| Formula | Space group | Method | Hole eff. mass (directional harmonic avg.) [mₑ] |
|---|---|---|---|
| Hg2MgTe3 | Cmc2_1 | r2SCAN | 0.192 |